Computed values

clean Pt(111), reaction F* + SiMe3* → SiMe3F (ligand's removal by a reducing agent's fragment; following SiMe3F → SiMe3* + F*; the grafted Si is bonded to one Pt of the surface), 1.07 nm² cell / r²SCAN+rVV10 (remark: its electronic state is in doubt) / Si-F distance at the transition state (a bond that the reaction forms): 2.00 Å / Si-Pt distance at the transition state (a bond that the reaction breaks): 2.51 Å / F-Pt distance at the transition state (a bond that the reaction breaks): 2.07 Å / lower bound on the transition state's imaginary frequency: 152 cm-1